Calculated properties

| Crystal | Symmetry | System | Theory | Remark | Electron affinity (EA) [eV] |
|---|---|---|---|---|---|
| diamond cubic Si(001) surface | Fd-3m | H-passivated thin film, t = 6.8 Å | r2SCAN | - | 3.55 |
| tetragonal LiBO<sub>2</sub>(110) surface | - | 4.5 Å thick | PBE | - | 1.10 |
| Bi2 In1 S2 Sb1 Te4 | - | neutral bismuth-on-tellurium antisite (Bi<sub>Te</sub>) (site 4 of 4) in a sheet, 20-atom supercell | r2SCAN | doubtful | 5.02 |
| ordered AlAs<sub>0.5</sub>Sb<sub>0.5</sub>(11-20) surface | R3m | 12.7 Å thick | HSE06 | - | 4.03 |
| Sb2 Te3 | R-3m | two-dimensional crystal, N = 2 layers | PBE+D3(BJ) | - | 4.26 |
| C1 O4 Si1(010) surface | Cc | 7.8 Å thick | PBE0@PBE | - | 1.81 |
| Ca1 Cd1 Ge1 P2(11-20) surface | P6<sub>3</sub>mc | 7.9 Å thick | PBEsol | - | 4.58 |
| Bi4 Ge1 Sn1 Te8 | C2/m | two-dimensional crystal, N = 2 layers | vdW-DF-cx | - | 4.42 |
| InGaSSe | R3m | sheet, 3 layers | PBE+D3(BJ) | doubtful | 4.74 |
| In1 N3 Sc2(010) surface | Immm | 9.1 Å thick | PBEsol | - | 3.00 |
| As1 Cd1 Ge1 P1(11-20) surface | R3m | 4.1 Å thick | r2SCAN | - | 4.36 |
| SiSSe | P3m1 | sheet, 1 layer | r2SCAN+rVV10 | doubtful | 4.94 |